Computed values

[r²SCAN+rVV10] Ag16Zn8FeSn7Te8S24 (Cm): volume per atom = 24.1 Å3/atom
[DFT (r2SCAN)] Fe5Ir7 (Cmmm, no. 65): maximum on-site magnetic moment = 3.06 Bohr magnetons, saturation magnetization = 0.16 T, magnitude of the spin polarization at the Fermi level = 8 %, energetic preference for ferromagnetism over the lowest-lying alternative ordering = -64 meV per magnetic atom
[vdW-DF3-opt2] AsBrCdHg (Pmma, no. 51): volume per atom = 31.1 Å3/atom
[DFT (r2SCAN)] As15CrZr16 (Im-3m, no. 229): theoretical band-gap energy = 0.00 eV
[DFT (r2SCAN)] Fe3Pd (Fm-3m, no. 225), Cl in an interstitial position (Cl_i): Cl binding energy (one added atom) = -4.05 eV, relaxation volume of one Cl interstitial = 25.2 Å³, Cl-induced change in net cell magnetic moment (one atom added) = -0.88 Bohr magnetons
[DFT (r2SCAN)] MgN3Ta2 (P63/mcm, no. 193), (11-22) face: E_surf = 2.47 J/m2
[DFT (r2SCAN)] CuGd2O4 (I4/mmm, no. 139): ρ_calc = 8.22 g/cc, energy relative to competing phases = 3 meV per atom, atomisation energy per atom = 6.20 eV atom⁻¹
[r²SCAN+U] Mg4Mo2O9 (C2/c, no. 15): ρ_calc = 4.51 g/cc, energy relative to competing phases = 41 meV per atom